DFT results

Σ3 (111)[1-10] symmetric tilt grain boundary in L12 Al3Sc, pulled along its normal at 0 K with the lateral lattice held, 40-site bicrystal 5.8 Å across at its narrowest with boundaries 12 Å apart by DFT (r2SCAN) (remark: not checked against measurements) => change in the ideal tensile strength from the perfect crystal's (that being pulled the same way in its smallest cell) -10.2 %